Formula & Symmetry & Case & Theory & Remark & Result \\
\hline
GeSi3O8 & P-4 & +0.5% biaxial strain in the (001) plane & PW91 & - & strain energy 0.088 meV per atom; average in-plane stress (σ$_{xx}$ + σ$_{yy}$)/2 (tensile > 0) 0.188 GPa \\
MgZnO2 & I41/amd & +1% uniaxial strain along [100] & rigid-ion Morse (force field) & - & strain energy 0.672 meV per atom; σ (uniaxial, tension positive) 2.272 GPa \\
Au$_{9}$HgSn$_{2}$ & No. 5 & biaxially strained by +1% in the (001) plane & PBE & doubtful & strain energy 1.130 meV per atom \\
HfTaSSe3 & - & sheet, +0.8% biaxial strain in its plane & PET-MAD-S 1.6 (machine-learned potential) & - & strain energy 1.396 meV per atom; average in-plane stress σ$_{2D}$ (+ tensile, − compressive) 0.728 N/m \\
HfMoN2 & Pnnm & +0.5% uniaxial strain along [010] & PET-OMAD-S (machine-learned potential) & - & strain energy 0.461 meV per atom; σ (uniaxial, tension positive) 2.740 GPa \\
Pt$_{3}$Ag & No. 65 & ε_[001] = -0.5%, uniaxial & EAM (force field) & - & strain energy 0.242 meV per atom; σ (uniaxial, tension positive) -1.036 GPa \\
Pb2SSe & P21/m & +2.4% uniaxial strain along [001] & MACE-MPA-0 (machine-learned potential) & - & strain energy 2.111 meV per atom; σ (uniaxial, tension positive) 1.008 GPa \\
Sc$_{2}$In$_{3}$AlN$_{6}$ & No. 69 & applied [010]–[001] shear of +1.5% & SevenNet-l3i5 (machine-learned potential) & - & strain energy 0.831 meV per atom; τ 1.490 GPa \\
wurtzite ZnO & P63mc & +3% uniaxial strain along [0001] & LDA & - & strain energy 4.819 meV per atom; σ (uniaxial, tension positive) 4.803 GPa \\
ordered LiTa$_{0.5}$Nb$_{0.5}$O$_{3}$ & No. 5 & biaxially strained by -0.5% in the (100) plane & SevenNet-l3i5 (machine-learned potential) & - & strain energy 0.237 meV per atom; average in-plane stress (σ$_{xx}$ + σ$_{yy}$)/2 (tensile > 0) -0.603 GPa \\
ScB$_{12}$ (scandium dodecaboride) & No. 225 & biaxially strained by -2.25% in the (110) plane & PET-MAD-S 1.6 (machine-learned potential) & - & strain energy 14.04 meV per atom; average in-plane stress (σ$_{xx}$ + σ$_{yy}$)/2 (tensile > 0) -13.46 GPa \\
ordered Hf$_{0.75}$Zr$_{0.25}$O$_{2}$ & No. 111 & biaxially strained by -2.4% in the (001) plane & r2SCAN & - & strain energy 26.14 meV per atom; average in-plane stress (σ$_{xx}$ + σ$_{yy}$)/2 (tensile > 0) -15.94 GPa \\
thortveitite-type lutetium disilicate & - & biaxially strained by +1% in the (001) plane & PBE & - & strain energy 1.580 meV per atom; average in-plane stress (σ$_{xx}$ + σ$_{yy}$)/2 (tensile > 0) 2.174 GPa \\
MnP-type nickel monosilicide & No. 62 & biaxially strained by +2.4% in the (100) plane & PET-OMAD-S (machine-learned potential) & - & strain energy 8.588 meV per atom; average in-plane stress (σ$_{xx}$ + σ$_{yy}$)/2 (tensile > 0) 4.807 GPa \\
Heusler Ni$_{2}$MnSn & - & biaxially strained by +0.8% in the (111) plane & MACE-MPA-0 (machine-learned potential) & - & strain energy 1.663 meV per atom; average in-plane stress (σ$_{xx}$ + σ$_{yy}$)/2 (tensile > 0) 2.351 GPa \\
Fe$_{3}$Co$_{5}$ & No. 25 & ε_[001] = -1.5%, uniaxial & EAM (force field) & - & strain energy 1.271 meV per atom; σ (uniaxial, tension positive) -2.333 GPa \\
InGaAl2O6 & R3 & -3.6% biaxial strain in the (0001) plane & PBEsol & - & strain energy 42.08 meV per atom; average in-plane stress (σ$_{xx}$ + σ$_{yy}$)/2 (tensile > 0) -19.69 GPa \\
ordered Hf$_{0.25}$Ti$_{0.75}$O$_{2}$ & No. 8 & applied [001]–[010] shear of +3.6% & GFN1-xTB (tight binding) & - & strain energy 1.869 meV per atom; τ 1.633 GPa \\
wurtzite copper monoiodide & No. 186 & ε_[0001] = +0.8%, uniaxial & MACE-MPA-0+D3(BJ) (machine-learned potential) & - & strain energy 0.284 meV per atom; σ (uniaxial, tension positive) 0.430 GPa \\
Sb & - & sheet, +1% biaxial strain in its plane & PBEsol & - & strain energy 2.150 meV per atom; average in-plane stress σ$_{2D}$ (+ tensile, − compressive) 0.667 N/m \\
Ba$_{4}$HfO$_{6}$ & No. 167 & biaxially strained by +1% in the (0001) plane & PET-OMat-S+D3(BJ) (machine-learned potential) & - & strain energy 1.795 meV per atom; average in-plane stress (σ$_{xx}$ + σ$_{yy}$)/2 (tensile > 0) 1.537 GPa \\
Ga2Al2AsSb3 & R3m & -1.5% biaxial strain in the (0001) plane & MACE-MPA-0 (machine-learned potential) & - & strain energy 4.546 meV per atom; average in-plane stress (σ$_{xx}$ + σ$_{yy}$)/2 (tensile > 0) -1.745 GPa \\
ordered InTe$_{0.5}$Se$_{0.25}$S$_{0.25}$ & No. 156 & biaxially strained by +1.5% in the (0001) plane & PET-MAD-S 1.6+D3(BJ) (machine-learned potential) & - & strain energy 3.290 meV per atom; average in-plane stress (σ$_{xx}$ + σ$_{yy}$)/2 (tensile > 0) 1.083 GPa \\
CaNb2O6 & P42/mnm & -3.6% biaxial strain in the (001) plane & PET-OMAD-S (machine-learned potential) & - & strain energy 31.94 meV per atom; average in-plane stress (σ$_{xx}$ + σ$_{yy}$)/2 (tensile > 0) -11.76 GPa \\